Simulation summary

Compound, Case, Functional, Remark, Result
bare W(110), "surface W atom (bonded to H and 10 W, and to C of the adsorbate; level with the adsorbate-free surface's top heavy atom; one of 2 alike) beside the adsorbed product of the step NMe2* → MeN=CH2* + H* (earlier: NMe2 is adsorbed alone), coverage 0.88 per nm²", r2SCAN on r2SCAN+rVV10 geometries, the product may have lower forms, "Bader atomic charge q(W) in the electronic ground state 0.15 e; Q_Bader of W (final state, incl. core-hole charge) -0.43 e; CLS_max − CLS_min for W 4f7/2 over like atoms (initial state) 0.13 eV"
amorphous Ga2O3, "Ga atom (bonded to 4 O; to 5 O without the defect; 2.43 Å from the defect) at an O vacancy holding one H (charge +1; as H on metal; the missing O was bonded to 3 Ga; nearest metals Ga at 1.9 Å, Ga at 2.0 Å, Ga at 2.4 Å, Ga at 2.8 Å and Ga at 3.6 Å)", r2SCAN, "not checked against measurements; a learned potential made the glass; without the cell's charged background, about 0.2 eV higher per unit of positive charge; with the core hole its sign may differ", initial-state contribution to the Ga 1s binding energy shift from the average over Ga atoms in the defect-free film 0.72 eV; initial-state gallium 1s core-electron binding energy minus that of the same atom without the defect 0.45 eV
m-zirconium(IV) oxide, "Si_Zr–Si_Zr center, charge +1, spin 1/2, about C1 symmetry, nucleus: Zr with 7 O at 2.04 to 2.37 Å, 2.16 Å from the atom with the most spin", HSE06, the isotropic part lacks core polarization, Zr-91 spin-dipolar hyperfine constant A_dip (A∥ = A_iso + 2A_dip) -0.40 MHz
IrF₅ on Ir(100), -, detailed balance with unit sticking on rev-vdW-DF2, this method missed its lab check on binding energies, log10 of the thermal desorption rate constant k_des in s⁻¹ at 200 °C -24.8; log10 of the thermal desorption rate constant k_des in s⁻¹ at 300 °C -17.3; log10 of the thermal desorption rate constant k_des in s⁻¹ at 400 °C -12.0